Calculated properties

| Formula | Symmetry | Case | Theory | Remark | Result |
|---|---|---|---|---|---|
| stibnite Sb2S3 | Pnma | interstitial Ta | r2SCAN+rVV10 with HSE06 band edges | a lower state may be missing | zero phonon line (hole capture at charge +3) 0.94 eV |
| yttrium aluminum garnet (YAG) | - | interstitial chromium (Cr_i) | DD-RSH-CAM | a lower state may be missing; this method missed its lab check on levels | zero phonon line (hole capture at charge +2) 4.16 eV; relaxation energy (hole capture at charge +2) 1.93 eV; mean phonon energy (hole capture at charge +2) 68 meV; lower bound on the Huang Rhys factor (hole capture at charge +2) 28.6; classical barrier to nonradiative capture (hole capture at charge +2) 0.64 eV; emission peak if radiative (hole capture at charge +2) 2.22 eV |
| hafnon (hafnium silicate) | - | platinum incorporated on the hafnium sublattice (Pt_Hf) | DD-RSH-CAM | - | zero phonon line (hole capture at charge -2) 4.99 eV; relaxation energy (hole capture at charge -2) 1.33 eV; mean phonon energy (hole capture at charge -2) 62 meV; classical barrier to nonradiative capture (hole capture at charge -2) 2.52 eV; emission peak if radiative (hole capture at charge -2) 3.66 eV; emission width at 300 K (hole capture at charge -2) 0.74 eV |
| Ge4SeS3 | P-1 | interstitial Cr, an ordered alloy | DD-RSH-CAM | a lower state may be missing; a less sure level; this method missed its lab check on levels | zero phonon line (electron capture at charge +2) 0.81 eV |
| monoclinic ScAl7N8 | Cm, no. 8 | platinum incorporated on the scandium sublattice (Pt_Sc), alloy with an ordered atomic arrangement | HSE | - | zero phonon line (hole capture at charge -1) 2.99 eV; relaxation energy (hole capture at charge -1) 0.84 eV; mean phonon energy (hole capture at charge -1) 59 meV; lower bound on the Huang Rhys factor (hole capture at charge -1) 14.1; classical barrier to nonradiative capture (hole capture at charge -1) 1.38 eV; emission peak if radiative (hole capture at charge -1) 2.15 eV |
| tetragonal MgZnSe2 | P-4m2, no. 115 | interstitial titanium (Ti_i), alloy with an ordered atomic arrangement | HSE | a lower state may be missing; this method missed its lab check on levels | zero phonon line (hole capture at charge +1) 1.89 eV; relaxation energy (hole capture at charge +1) 0.31 eV; mean phonon energy (hole capture at charge +1) 29 meV; lower bound on the Huang Rhys factor (hole capture at charge +1) 10.8; classical barrier to nonradiative capture (hole capture at charge +1) 1.97 eV; emission peak if radiative (hole capture at charge +1) 1.57 eV |
| zinc telluride | - | interstitial manganese (Mn_i) | HSE | a lower state may be missing; the guest may have taken a host atom's site; this method missed its lab check on levels | zero phonon line (electron capture at charge +2) 1.22 eV; relaxation energy (electron capture at charge +2) 0.44 eV; emission peak if radiative (electron capture at charge +2) 0.78 eV; emission width at 300 K (electron capture at charge +2) 0.36 eV |
| Al4Sb3As | P-43m | interstitial Ta, an ordered alloy | HSE | a lower state may be missing; this method missed its lab check on levels | zero phonon line (hole capture at charge +1) 0.81 eV; relaxation energy (hole capture at charge +1) 0.12 eV; mean phonon energy (hole capture at charge +1) 33 meV; lower bound on the Huang Rhys factor (hole capture at charge +1) 3.6; classical barrier to nonradiative capture (hole capture at charge +1) 1.00 eV; emission peak if radiative (hole capture at charge +1) 0.69 eV |
| wurtzite beryllium oxide | P63mc, no. 186 | interstitial iron (Fe_i) | r2SCAN with HSE06 band edges | a lower state may be missing; the guest may have taken a host atom's site | zero phonon line (electron capture at charge +2) 5.27 eV; relaxation energy (electron capture at charge +2) 1.08 eV; mean phonon energy (electron capture at charge +2) 112 meV; lower bound on the Huang Rhys factor (electron capture at charge +2) 9.7; classical barrier to nonradiative capture (electron capture at charge +2) 4.04 eV; emission width at 300 K (electron capture at charge +2) 0.83 eV |
| cubic Mg3CdTe4 | P-43m, no. 215 | iron incorporated on the cadmium sublattice (Fe_Cd), alloy with an ordered atomic arrangement | r2SCAN+rVV10 with HSE06 band edges | this method missed its lab check on levels | zero phonon line (electron capture at charge +1) 1.98 eV; relaxation energy (electron capture at charge +1) 0.24 eV; mean phonon energy (electron capture at charge +1) 27 meV; lower bound on the Huang Rhys factor (electron capture at charge +1) 8.8; classical barrier to nonradiative capture (electron capture at charge +1) 3.17 eV; emission width at 300 K (electron capture at charge +1) 0.27 eV |
| HfZrO4 | P21 | interstitial Au, an ordered alloy | r2SCAN with HSE06 band edges | a lower state may be missing; the carriers may be the host's own | zero phonon line (hole capture at charge -1) 2.97 eV; relaxation energy (hole capture at charge -1) 1.02 eV; mean phonon energy (hole capture at charge -1) 52 meV; lower bound on the Huang Rhys factor (hole capture at charge -1) 19.8; classical barrier to nonradiative capture (hole capture at charge -1) 0.92 eV; emission width at 300 K (hole capture at charge -1) 0.62 eV |
| GaAl3P4 | P-43m | Fe on Al's site, an ordered alloy | r2SCAN with HSE06 band edges | this method missed its lab check on levels | zero phonon line (hole capture at charge -1) 1.36 eV; relaxation energy (hole capture at charge -1) 0.10 eV; emission width at 300 K (hole capture at charge -1) 0.17 eV |
| zeta-niobium pentoxide | - | gold incorporated on the niobium sublattice (Au_Nb) | r2SCAN with HSE06 band edges | - | zero phonon line (hole capture at charge -2) 2.23 eV; relaxation energy (hole capture at charge -2) 0.86 eV; mean phonon energy (hole capture at charge -2) 64 meV; lower bound on the Huang Rhys factor (hole capture at charge -2) 13.4; classical barrier to nonradiative capture (hole capture at charge -2) 0.54 eV; emission width at 300 K (hole capture at charge -2) 0.60 eV |
| cubic InAl3As4 | P-43m, no. 215 | boron incorporated on the arsenic sublattice (B_As), alloy with an ordered atomic arrangement | r2SCAN with HSE06 band edges | not converged with the cell's size | zero phonon line (electron capture at charge -1) 1.35 eV; relaxation energy (electron capture at charge -1) 0.23 eV; mean phonon energy (electron capture at charge -1) 38 meV; lower bound on the Huang Rhys factor (electron capture at charge -1) 5.9; classical barrier to nonradiative capture (electron capture at charge -1) 1.41 eV; emission width at 300 K (electron capture at charge -1) 0.28 eV |
| rutile magnesium fluoride | - | interstitial platinum (Pt_i) | r2SCAN with HSE06 band edges | a lower state may be missing | zero phonon line (hole capture at charge 0) 5.10 eV; relaxation energy (hole capture at charge 0) 2.13 eV; mean phonon energy (hole capture at charge 0) 42 meV; classical barrier to nonradiative capture (hole capture at charge 0) 1.03 eV; emission width at 300 K (hole capture at charge 0) 0.86 eV |
| 1T-hafnium disulfide | P-3m1, no. 164 | interstitial titanium (Ti_i) | HSE | a lower state may be missing; a less sure level; this method missed its lab check on levels | zero phonon line (hole capture at charge +2) 0.94 eV; relaxation energy (hole capture at charge +2) 0.46 eV; mean phonon energy (hole capture at charge +2) 33 meV; lower bound on the Huang Rhys factor (hole capture at charge +2) 14.1; classical barrier to nonradiative capture (hole capture at charge +2) 0.13 eV; emission peak if radiative (hole capture at charge +2) 0.48 eV |
| ferroelectric lithium niobate | R3c, no. 161 | barium incorporated on the lithium sublattice (Ba_Li) | DD-RSH-CAM | this method missed its lab check on levels | zero phonon line (hole capture at charge 0) 5.21 eV; relaxation energy (hole capture at charge 0) 1.05 eV; mean phonon energy (hole capture at charge 0) 89 meV; lower bound on the Huang Rhys factor (hole capture at charge 0) 11.9; classical barrier to nonradiative capture (hole capture at charge 0) 4.09 eV; emission peak if radiative (hole capture at charge 0) 4.15 eV |
| cubic Zn4SeS3 | P-43m, no. 215 | chromium incorporated on the zinc sublattice (Cr_Zn), alloy with an ordered atomic arrangement | DD-RSH-CAM | this method missed its lab check on levels | zero phonon line (electron capture at charge +1) 2.92 eV; relaxation energy (electron capture at charge +1) 0.51 eV; mean phonon energy (electron capture at charge +1) 37 meV; lower bound on the Huang Rhys factor (electron capture at charge +1) 13.8; classical barrier to nonradiative capture (electron capture at charge +1) 2.87 eV; emission peak if radiative (electron capture at charge +1) 2.42 eV |
| rhombohedral perovskite lanthanum aluminate | - | nitrogen incorporated on the oxygen sublattice (N_O) | r2SCAN with HSE06 band edges | this method missed its lab check on levels | zero phonon line (electron capture at charge 0) 3.27 eV; relaxation energy (electron capture at charge 0) 0.98 eV; mean phonon energy (electron capture at charge 0) 62 meV; lower bound on the Huang Rhys factor (electron capture at charge 0) 15.9; classical barrier to nonradiative capture (electron capture at charge 0) 1.33 eV; emission width at 300 K (electron capture at charge 0) 0.64 eV |
| gallium phosphide | - | lead incorporated on the gallium sublattice (Pb_Ga) | DD-RSH-CAM | a charge may not be stable; this method missed its lab check on levels | zero phonon line (hole capture at charge 0) 1.77 eV; relaxation energy (hole capture at charge 0) 0.23 eV; mean phonon energy (hole capture at charge 0) 38 meV; lower bound on the Huang Rhys factor (hole capture at charge 0) 6.0; classical barrier to nonradiative capture (hole capture at charge 0) 2.61 eV; emission peak if radiative (hole capture at charge 0) 1.54 eV |
| tetragonal zinc orthostannate | P4122, no. 91 | lanthanum incorporated on the tin sublattice (La_Sn) | HSE | a charge may not be stable; not checked against measurements | zero phonon line (electron capture at charge 0) 2.51 eV; relaxation energy (electron capture at charge 0) 1.10 eV; mean phonon energy (electron capture at charge 0) 53 meV; lower bound on the Huang Rhys factor (electron capture at charge 0) 20.8; classical barrier to nonradiative capture (electron capture at charge 0) 0.45 eV; emission peak if radiative (electron capture at charge 0) 1.41 eV |
| orthorhombic tantalum(V) nitride | Cmcm, no. 63 | iridium incorporated on the tantalum sublattice (Ir_Ta), occupying 8f with 6 N neighbours at an average 2.09 Å | r2SCAN with HSE06 band edges | a charge may not be stable | zero phonon line (electron capture at charge 0) 1.26 eV; relaxation energy (electron capture at charge 0) 0.55 eV; mean phonon energy (electron capture at charge 0) 67 meV; lower bound on the Huang Rhys factor (electron capture at charge 0) 8.2; classical barrier to nonradiative capture (electron capture at charge 0) 0.23 eV; emission width at 300 K (electron capture at charge 0) 0.49 eV |
| cubic Ga7AlAs8 | F-43m, no. 216 | phosphorus incorporated on the gallium sublattice (P_Ga), atomically ordered alloy, substitution at the 4a Wyckoff site, 4 neighbouring As atoms, average site–As distance 2.46 Å | r2SCAN with HSE06 band edges | - | zero phonon line (electron capture at charge +2) 0.89 eV; relaxation energy (electron capture at charge +2) 0.19 eV; mean phonon energy (electron capture at charge +2) 22 meV; lower bound on the Huang Rhys factor (electron capture at charge +2) 8.5; classical barrier to nonradiative capture (electron capture at charge +2) 0.64 eV; emission width at 300 K (electron capture at charge +2) 0.24 eV |
| ZrSiO4 | I41/amd | interstitial Co | DD-RSH-CAM | a lower state may be missing; this method missed its lab check on levels | zero phonon line (hole capture at charge +1) 5.23 eV; relaxation energy (hole capture at charge +1) 1.15 eV; mean phonon energy (hole capture at charge +1) 74 meV; lower bound on the Huang Rhys factor (hole capture at charge +1) 15.5; classical barrier to nonradiative capture (hole capture at charge +1) 3.62 eV; emission peak if radiative (hole capture at charge +1) 4.08 eV |
| sphalerite (zinc sulfide) | - | cobalt incorporated on the zinc sublattice (Co_Zn) | HSE | this method missed its lab check on levels | zero phonon line (hole capture at charge -1) 3.03 eV; relaxation energy (hole capture at charge -1) 0.29 eV; mean phonon energy (hole capture at charge -1) 27 meV; lower bound on the Huang Rhys factor (hole capture at charge -1) 10.9; classical barrier to nonradiative capture (hole capture at charge -1) 6.44 eV; emission peak if radiative (hole capture at charge -1) 2.74 eV |
| gallium antimonide | - | rhodium incorporated on the gallium sublattice (Rh_Ga) | HSE | an unsure finite-size correction; a lower state may be missing | zero phonon line (hole capture at charge -1) 0.50 eV; relaxation energy (hole capture at charge -1) 0.14 eV; mean phonon energy (hole capture at charge -1) 18 meV; lower bound on the Huang Rhys factor (hole capture at charge -1) 8.2; classical barrier to nonradiative capture (hole capture at charge -1) 0.22 eV; emission peak if radiative (hole capture at charge -1) 0.36 eV |
| cubic In4AsP3 | P-43m, no. 215 | interstitial platinum (Pt_i), alloy with an ordered atomic arrangement | HSE | a lower state may be missing; this method missed its lab check on levels | zero phonon line (electron capture at charge +1) 0.80 eV; relaxation energy (electron capture at charge +1) 0.24 eV; mean phonon energy (electron capture at charge +1) 25 meV; lower bound on the Huang Rhys factor (electron capture at charge +1) 9.8; classical barrier to nonradiative capture (electron capture at charge +1) 0.32 eV; emission peak if radiative (electron capture at charge +1) 0.56 eV |
| diamond-cubic Ge | Fd-3m | Ta on Ge's site | HSE | an unsure finite-size correction; this method missed its lab check on levels | zero phonon line (electron capture at charge 0) 0.41 eV |
| cubic MgZn3Se4 | P-43m, no. 215 | phosphorus incorporated on the zinc sublattice (P_Zn), alloy with an ordered atomic arrangement | DD-RSH-CAM | - | zero phonon line (hole capture at charge 0) 2.02 eV; relaxation energy (hole capture at charge 0) 1.01 eV; mean phonon energy (hole capture at charge 0) 21 meV; lower bound on the Huang Rhys factor (hole capture at charge 0) 47.6; classical barrier to nonradiative capture (hole capture at charge 0) 0.25 eV; emission peak if radiative (hole capture at charge 0) 1.01 eV |
| tetragonal GaAlSb2 | P-4m2, no. 115 | interstitial phosphorus (P_i), alloy with an ordered atomic arrangement | DD-RSH-CAM | a lower state may be missing; a charge may not be stable; this method missed its lab check on levels | zero phonon line (electron capture at charge 0) 0.68 eV; relaxation energy (electron capture at charge 0) 0.15 eV; mean phonon energy (electron capture at charge 0) 25 meV; lower bound on the Huang Rhys factor (electron capture at charge 0) 6.3; classical barrier to nonradiative capture (electron capture at charge 0) 0.45 eV; emission peak if radiative (electron capture at charge 0) 0.53 eV |
| GeAsSe | Pnna | interstitial Pd | DD-RSH-CAM | a lower state may be missing; this method missed its lab check on levels | zero phonon line (electron capture at charge +1) 1.51 eV; relaxation energy (electron capture at charge +1) 0.34 eV; mean phonon energy (electron capture at charge +1) 12 meV; classical barrier to nonradiative capture (electron capture at charge +1) 0.99 eV; emission peak if radiative (electron capture at charge +1) 1.17 eV; emission width at 300 K (electron capture at charge +1) 0.32 eV |
| rutile GeO2 | P42/mnm | Gd on Ge's site | HSE | not checked against measurements | zero phonon line (electron capture at charge 0) 3.37 eV; relaxation energy (electron capture at charge 0) 1.28 eV; mean phonon energy (electron capture at charge 0) 60 meV; lower bound on the Huang Rhys factor (electron capture at charge 0) 21.5; classical barrier to nonradiative capture (electron capture at charge 0) 0.85 eV; emission peak if radiative (electron capture at charge 0) 2.09 eV |